| crystal | case | theory | remark | quadrupole coupling C_Q of ⁶⁷Zn [MHz] |
|---|---|---|---|---|
| amorphous-phase InGaZnO4 | Zn atom (bonded to 5 O; 3.02 Å from the defect) at an O vacancy (charge 0; the missing O was bonded to 3 In and 1 Zn; nearest metals Zn at 1.6 Å, In at 2.0 Å, In at 2.3 Å, In at 2.5 Å and Zn at 3.0 Å) | HSE06 on r²SCAN geometries | such values missed their lab check; a learned potential made the glass | 19.4 |